First-principles data

Within MACE-MPA-0 (machine-learned potential), PdIn$_2$ (Fddd, #70) (remark: without LO-TO splitting) is found to have a top zone-centre optical mode of 191 cm-1.
Within GGA-PBEsol, Hg$_2$ZnSTe$_2$ (I$\bar{4}$m2, #119) (remark: without LO-TO splitting) is found to have a top zone-centre optical mode of 225 cm-1.
CaLaSe$_2$ (I4$_1$/amd, #141) was studied in GGA-PBEsol (remark: without LO-TO splitting), where its top zone-centre optical mode equals 206 cm-1.
La$_2$YSc (R3m, #160) was studied in SevenNet-0 (machine-learned potential) (remark: without LO-TO splitting), where its top zone-centre optical mode equals 87 cm-1.